First-principles data

Ba2CaSiO5 [P-42m] / LDA (remark: doubtful: it includes the strain energy of another functional's geometry) / mixing energy relative to Ba<sub>3</sub>SiO<sub>5</sub> and Ca<sub>3</sub>SiO<sub>5</sub> in the P-43m structure: 57.71 meV per atom